Q: What does DFT-PBE give for Pb3ZrTi2O9 in P4mm (+2.4% biaxial strain in the (100) plane, other dimensions held)?
A: The theoretical band gap is 1.91 eV.

Task: estimate the PBEsol0 result for GeSi3C3Sn in C2 (remark: doubtful: the k-points may have missed a band edge, or a crossing of bands).
Answer: theoretical band gap 1.53 eV

Q: What does rSCAN give for Sn2AsF in Pmn2_1?
A: The theoretical band gap is 0.44 eV.

Task: estimate the DFT-HSE06 result for In2GaAlSbAs3 in Pmm2 (under uniaxial strain of -1% in the [010] direction).
Answer: theoretical band gap 0.94 eV

Task: estimate the DFT-PBEsol result for In4P3As in R3m.
Answer: theoretical band gap 0.21 eV

Task: estimate the rev-vdW-DF2 result for CsAg2Cl3 in Cmcm.
Answer: theoretical band gap 2.23 eV

Q: What does rev-vdW-DF2 give for SnBiVTe4 in R3m?
A: The theoretical band gap is 0.00 eV.

Task: estimate the DFT-PBEsol result for SnGeSi2O8 in C2.
Answer: theoretical band gap 3.37 eV